DFT results

| Crystal | Space group | System | Functional | Result |
|---|---|---|---|---|
| tetragonal Al5Co4Mn | #123 | neutral Mn vacancy, Mn-rich conditions | r2SCAN | formation energy without structural relaxation 1.36 eV |
| orthorhombic ordered Ga0.25Al0.75N | #31 | native Al interstitial | HSE06 | (+/3+) defect level above the top of the valence band 2.70 eV; (+/3+) defect level below the bottom of the conduction band 2.26 eV; (0/+) defect level above the top of the valence band 4.11 eV; (0/+) defect level below the bottom of the conduction band 0.86 eV; (-/0) defect level below the bottom of the conduction band 0.62 eV |